First-principles data

monoclinic HgAg₂Cl₂Br₂ [C2] | LDA | electron effective mass: 0.27 m₀
orthorhombic Mo₄CoNb [Cmm2], (001) biaxial strain, ε = +2.4% | PBEsol (remark: without LO-TO splitting) | highest-frequency Γ mode without LO–TO splitting: 272 cm^-1
tetragonal CrHf₄ [I4/m] | HSE06 | theoretical band gap: 0.0 eV
CdHgZn2S4 [Cm], +0.75% uniaxial strain along [010] | PBEsol | V/N: 22 Å^3/atom